Calculated properties

Compound; Case; Method; Remark; Result
amorphous Si3N4 with 4.3×10¹⁴ cm⁻² NH2 and 4.3×10¹⁴ cm⁻² NH; "reaction N-H* + Ru(EtCp)(NC4H4) → N-Ru(EtCp)* + pyrrole (Ru(EtCp)(NC4H4) = (ethylcyclopentadienyl)(pyrrolyl)ruthenium) at a full inhibitor layer of acetic acid (bound by AcOH + NH2* → C2H3O2* + NH3; 4.3 per nm²), less one molecule per cell,, 1.16 nm² cell, gas at 10 Pa"; transition-state theory on ωB97M-V//r2SCAN+rVV10; "not checked against measurements; its edge-sharing tetrahedra may be unusually reactive; one patch of a glass that a learned potential made; the slab has a lower form; with estimated vibrations"; "Arrhenius activation energy of the reaction from the adsorbed state (250 °C) 2.22 eV; log10 of the rate constant of the reaction from the adsorbed state in s⁻¹ (250 °C) -9.1; log10 of the reverse rate constant in s⁻¹ (250 °C) 11.9; Arrhenius activation energy of desorption of the gaseous product (250 °C) 1.07 eV; log10 of the rate constant of desorption of the gaseous product in s⁻¹ (250 °C) 8.3; log10 of the reaction probability per collision (250 °C) -20.1"
a-HfO2 with an OH site density of 6.7 sites/nm²; "reaction Hf(NMe2)4 → HfC8H24N4(H)* (in which the surface's O-H bond parts, with what it took from the surface in brackets; Hf(NMe2)4 = tetrakis(dimethylamido)hafnium) at a full inhibitor layer of benzenethiol (bound by PhSH + OH* → C6H5S* + H2O; 4.2 per nm²), 1.19 nm² cell, gas at 10 Pa"; transition-state theory on rev-vdW-DF2//r2SCAN+rVV10; "not checked against measurements; an unconfirmed saddle; one patch of a glass that a learned potential made; other bonds change too; with estimated vibrations"; "Arrhenius activation energy of the reaction from the adsorbed state (250 °C) 2.54 eV; log10 of the rate constant of the reaction from the adsorbed state in s⁻¹ (250 °C) -14.6; log10 of the forward rate per site in s⁻¹, ignoring the reverse reaction (250 °C) -24.0"
a-InGaZnO4 with an OH site density of 6.9 sites/nm²; reaction Ru(tmm)(CO)3 → Ru(tmm)(CO)2* + CO (Ru(tmm)(CO)3 = tricarbonyl(trimethylenemethane)ruthenium), 1.16 nm² cell, gas at 10 Pa; transition-state theory on rev-vdW-DF2//r2SCAN+rVV10; "this method missed its lab check on sticking probabilities; one patch of a glass that a learned potential made; the slab has a lower form; with estimated vibrations"; "Arrhenius activation energy of the reaction from the adsorbed state (250 °C) 1.61 eV; log10 of the rate constant of the reaction from the adsorbed state in s⁻¹ (250 °C) -2.9; log10 of the reverse rate constant in s⁻¹ (250 °C) 8.9; log10 of the reaction probability per collision (250 °C) -14.2"
a-SiO2 with an OH site density of 4.1 sites/nm²; "reaction O-H* + Zr(NMe2)4 → O-Zr(NMe2)3* + HNMe2 (Zr(NMe2)4 = tetrakis(dimethylamido)zirconium) at a full inhibitor layer of bis(dimethylamino)dimethylsilane (bound by SiMe2(NMe2)2 + H* → SiC4H12N* + C2H7N; 2.1 per nm²), 1.45 nm² cell, gas at 10 Pa"; transition-state theory on optB88-vdW//r2SCAN+rVV10; "not checked against measurements; one patch of a glass that a learned potential made; the slab has a lower form; with estimated vibrations"; "Arrhenius activation energy of the reaction from the adsorbed state (250 °C) 0.58 eV; log10 of the rate constant of the reaction from the adsorbed state in s⁻¹ (250 °C) 4.4; log10 of the reverse rate constant in s⁻¹ (250 °C) 4.0; log10 of the reaction probability per collision (250 °C) -6.0"
W(110) (clean surface); "reaction [C5H4N]* + Mo(NtBu)2(NMe2)2 → NMe2* + [C5H4N]Mo(NtBu)2(NMe2)* (Mo(NtBu)2(NMe2)2 = bis(tert-butylimido)bis(dimethylamido)molybdenum) at a full inhibitor layer of pyridine (bound by pyridine → C5H4N* + ½ H2; 4.7 per nm²), 1.48 nm² cell, gas at 10 Pa"; transition-state theory on optB88-vdW//r2SCAN+rVV10; "not checked against measurements; from a constrained structure, not a true saddle; with estimated vibrations"; "Arrhenius activation energy of the reaction from the adsorbed state (250 °C) 5.87 eV; log10 of the rate constant of the reaction from the adsorbed state in s⁻¹ (250 °C) -47.3; log10 of the reaction probability per collision (250 °C) -58.8"
adsorbate-free Si(100) with p(2×2) dimer buckling; reaction B2H6 → B2H5* + H*, 1.18 nm² cell, gas at 10 Pa; transition-state theory on rev-vdW-DF2//r2SCAN+rVV10; "this method missed its lab check on sticking probabilities; a lower path may exist; other bonds change too"; "Arrhenius activation energy of the reaction from the adsorbed state (250 °C) 0.02 eV; log10 of the rate constant of the reaction from the adsorbed state in s⁻¹ (250 °C) 11.5; log10 of the reverse rate constant in s⁻¹ (250 °C) 0.7; log10 of the forward rate per site in s⁻¹, ignoring the reverse reaction (250 °C) 3.7"
hydroxylated monoclinic ZrO2(-111) with 4.5 bridging OH nm⁻²; "reaction Ru(tmm)(CO)3 → Ru(tmm)(CO)2* + CO (Ru(tmm)(CO)3 = tricarbonyl(trimethylenemethane)ruthenium) at a full inhibitor layer of trimethoxy(propyl)silane (bound by Si(nPr)(OMe)3 + H* → SiC5H13O2* + CH4O; 2.3 per nm²), less one molecule per cell,, 1.33 nm² cell, gas at 10 Pa"; transition-state theory on optB88-vdW//r2SCAN+rVV10; "not checked against measurements; with estimated vibrations"; "Arrhenius activation energy of the reaction from the adsorbed state (250 °C) 1.85 eV; log10 of the rate constant of the reaction from the adsorbed state in s⁻¹ (250 °C) -4.7; log10 of the reaction probability per collision (250 °C) -11.4"
fluorine-functionalized amorphous Al2O3 at a coverage of 7.2 F/nm²; reaction F* + RuO4 → RuO4F* (bound by one of its O in the place of that F), 1.11 nm² cell, gas at 10 Pa; transition-state theory on optB88-vdW//r2SCAN+rVV10; "r2SCAN+rVV10 missed its lab check on sticking probabilities; one patch of a glass that a learned potential made; the slab has a lower form"; "Arrhenius activation energy of the reaction from the adsorbed state (250 °C) 1.04 eV; log10 of the rate constant of the reaction from the adsorbed state in s⁻¹ (250 °C) 2.1; log10 of the reverse rate constant in s⁻¹ (250 °C) 10.0; log10 of the forward rate per site in s⁻¹, ignoring the reverse reaction (250 °C) -2.1"
Ru(0001) (clean surface); "reaction HfCl4 → HfCl4* (between the inhibitors) at a full inhibitor layer of butanal (bound by butanal → C4H7O* + ½ H2; 3.8 per nm²), 1.57 nm² cell, gas at 10 Pa"; transition-state theory on rev-vdW-DF2//r2SCAN+rVV10; "not checked against measurements; from a constrained structure, not a true saddle; the inhibitors move aside, over an unknown barrier; the top may be a constrained point on the way into the layer; with estimated vibrations"; "Arrhenius activation energy of the reaction from the adsorbed state (250 °C) 0.20 eV; log10 of the rate constant of the reaction from the adsorbed state in s⁻¹ (250 °C) 10.1; log10 of the reverse rate constant in s⁻¹ (250 °C) -6.7; log10 of the reaction probability per collision (250 °C) -3.4"
a-Ta2O5 with an OH site density of 4.7 sites/nm²; "reaction [C2H5O]* + MoO2Cl2 → Cl* + [C2H5O]MoO2Cl at a full inhibitor layer of ethanol (bound by EtOH + OH* → C2H5O* + H2O; 4.7 per nm²), 1.27 nm² cell, gas at 10 Pa"; transition-state theory on r2SCAN+rVV10; "not checked against measurements; from a constrained structure, not a true saddle; one patch of a glass that a learned potential made; the products lie above the transition state; the slab has a lower form; with estimated vibrations"; "Arrhenius activation energy of the reaction from the adsorbed state (400 °C) 0.34 eV; log10 of the prefactor of the reaction from the adsorbed state in s⁻¹ (400 °C) 13.2; log10 of the rate constant of the reaction from the adsorbed state in s⁻¹ (400 °C) 10.7; log10 of the reaction probability per collision (400 °C) -1.7"
Mo(110) (clean surface); reaction Si(OH)(OtBu)3 → Si(OH)(OtBu)2* + OtBu* (Si(OH)(OtBu)3 = tris(tert-butoxy)(hydroxy)silane), 1.12 nm² cell, gas at 10 Pa; transition-state theory on rev-vdW-DF2//r2SCAN+rVV10; "this method missed its lab check on sticking probabilities; crowded by its periodic images; the adsorbed molecule has a nearly broken bond; with estimated vibrations"; "Arrhenius activation energy of the reaction from the adsorbed state (250 °C) 0.17 eV; log10 of the rate constant of the reaction from the adsorbed state in s⁻¹ (250 °C) 10.9"
Cu2O(100) with 5.6 bridging OH per nm² (a model of copper's native oxide); "reaction [C4H9O3P]H* + Hf(NMe2)4 → [C4H9O3P]Hf(NMe2)3* + HNMe2 (Hf(NMe2)4 = tetrakis(dimethylamido)hafnium) at a full inhibitor layer of butylphosphonic acid (bound by BuPO3H2 + OH* → PC4H10O3* + H2O; 5.6 per nm²), 1.43 nm² cell, gas at 10 Pa"; transition-state theory on HSE06-D3(BJ)//r2SCAN+rVV10; "not checked against measurements; from a constrained structure, not a true saddle; with estimated vibrations"; "Arrhenius activation energy of the reaction from the adsorbed state (250 °C) 5.78 eV; log10 of the rate constant of the reaction from the adsorbed state in s⁻¹ (250 °C) -45.8; log10 of the reaction probability per collision (250 °C) -60.6"
NH-covered TiN(111) with one group on every site that the next nitrogen layer would occupy; reaction N-H* + Ru(EtCp)2 → N-Ru(EtCp)* + EtCpH (Ru(EtCp)2 = bis(ethylcyclopentadienyl)ruthenium), 0.93 nm² cell, gas at 10 Pa; transition-state theory on optB88-vdW//r2SCAN+rVV10; "r2SCAN+rVV10 missed its lab check on sticking probabilities; a structure isn't fully relaxed; crowded by its periodic images; the path was followed in a higher electronic state"; "Arrhenius activation energy of the reaction from the adsorbed state (250 °C) 2.92 eV; log10 of the rate constant of the reaction from the adsorbed state in s⁻¹ (250 °C) -14.3; log10 of the reverse rate constant in s⁻¹ (250 °C) 2.5; log10 of the reaction probability per collision (250 °C) -21.4"
Cu(111) (clean surface); "reaction RuO4 → RuO3* + O* at a full inhibitor layer of HCOOH (bound by HCOOH → CHO2* + ½ H2; 6.7 per nm²), less one molecule per cell,, 1.48 nm² cell, gas at 10 Pa"; transition-state theory on r2SCAN+rVV10; "not checked against measurements; from a constrained structure, not a true saddle; the inhibitors move aside, over an unknown barrier; with estimated vibrations"; "Arrhenius activation energy of the reaction from the adsorbed state (250 °C) 0.85 eV; log10 of the prefactor of the reaction from the adsorbed state in s⁻¹ (250 °C) 13.2; log10 of the rate constant of the reaction from the adsorbed state in s⁻¹ (250 °C) 5.0; log10 of the reverse rate constant in s⁻¹ (250 °C) 1.6; log10 of the forward rate per site in s⁻¹, ignoring the reverse reaction (250 °C) 4.2"
a-Si2N2O surface with 1.7 NH2 nm⁻², 3.4 OH nm⁻² and 3.4 NH nm⁻²; reaction O-H* + HfCl4 → O-HfCl3* + HCl, 1.18 nm² cell, gas at 10 Pa; transition-state theory on ωB97M-V//r2SCAN+rVV10; "r2SCAN+rVV10 missed its lab check on sticking probabilities; includes a surface proton's move; its edge-sharing tetrahedra may be unusually reactive; one patch of a glass that a learned potential made; the saddle may be that of another motion; the slab has a lower form"; "Arrhenius activation energy of the reaction from the adsorbed state (250 °C) 0.98 eV; log10 of the rate constant of the reaction from the adsorbed state in s⁻¹ (250 °C) 3.1"
hydrogen-passivated Si0.5Ge0.5(100)-(2×1) surface with a single H on every dimer atom; reaction Ge-H* + AsH3 → Ge-AsH2* + H2, 1.22 nm² cell, gas at 10 Pa; transition-state theory on rev-vdW-DF2//r2SCAN+rVV10; "this method missed its lab check on sticking probabilities; one random arrangement of the alloy; with estimated vibrations"; "Arrhenius activation energy of the reaction from the adsorbed state (250 °C) 1.60 eV; log10 of the rate constant of the reaction from the adsorbed state in s⁻¹ (250 °C) -3.3; log10 of the reverse rate constant in s⁻¹ (250 °C) -4.8; log10 of the reaction probability per collision (250 °C) -16.7"